Within transition-state theory on PBEsol, Rh/Rh(111), single adatom at an A-type step with alternating Rh and W edge atoms (remark: the same calculation in r2SCAN+rVV10 missed its lab check on barriers; the added element's arrangement is assumed) is found to have a hopping rate per path for step descent at 25 °C of 34000 s⁻¹, a hopping rate per path for step descent at 100 °C of 1.3e+06 s⁻¹, a hopping rate per path for step descent at 250 °C of 8.1e+07 s⁻¹ and a hopping rate per path for step descent at 400 °C of 8.1e+08 s⁻¹. Within transition-state theory on PBEsol with r²SCAN+rVV10's prefactor, the isolated Rh adatom on Cu(111) at an A step (square microfacet) (remark: the same calculation in r2SCAN+rVV10 missed its lab check on barriers; the adatom is metastable, as it's lower once it enters or rearranges the surface) is found to have a hopping rate per path for step descent at 25 °C of 1.5e-07 s⁻¹, a hopping rate per path for step descent at 100 °C of 0.0011 s⁻¹, a hopping rate per path for step descent at 250 °C of 28 s⁻¹ and a hopping rate per path for step descent at 400 °C of 7900 s⁻¹.